Calculated properties

Within r²SCAN, a Zn atom (with a share of the trapped electrons; neighbours O at 2.01, 2.18 and 2.45 Å; nearest metal Ga at 2.50 Å; 1.44 Å from the defect) at an O vacancy (charge 0; the missing O was bonded to 2 Ga and 1 Zn; nearest metals Zn at 1.4 Å, Ga at 1.7 Å, Ga at 2.8 Å, Ga at 3.6 Å and In at 3.7 Å) in InGaZnO4 in a low-density amorphous state at 5.24 g/cm³ (remark: not checked against measurements; a learned potential made the glass; with the core hole its sign may differ) is found to have an initial-state zinc 1s core-electron binding energy minus its mean value in the film without defects of 1.10 eV and a change in the atom's initial-state Zn 1s binding energy on introducing the defect of 0.89 eV.

A Zn atom (bonded to 5 O; to 6 O without the defect; 2.53 Å from the defect) at an O vacancy holding one H (charge +1; as H on metal; the missing O was bonded to 1 In and 3 Zn; nearest metals Zn at 2.0 Å, In at 2.1 Å, Zn at 2.4 Å, Zn at 2.5 Å and Zn at 3.4 Å) in amorphous In-Ga-Zn oxide (In:Ga:Zn = 3:1:2) was studied in r²SCAN (remark: not checked against measurements; a learned potential made the glass; without the cell's charged background, about 0.2 eV higher per unit of positive charge; with the core hole its sign may differ), where its initial-state zinc 1s core-electron binding energy minus its mean value in the film without defects equals -0.01 eV and its change in the atom's initial-state Zn 1s binding energy on introducing the defect equals 0.33 eV.